Simulation summary

formula & system & functional & remark & E_rel (reference: AbC AbC stacking) [meV per unit cell] \\
\hline
parallel bilayer of SnSe2 on HfSe2 in AbC CaB stacking & stacking listed bottom to top, anions in uppercase, layers strained to a common in-plane lattice constant & HSE06-D3(BJ) on r2SCAN+rVV10 geometries & not checked against measurements; sensitive to the layer spacing, which this method didn't relax & 132.96 \\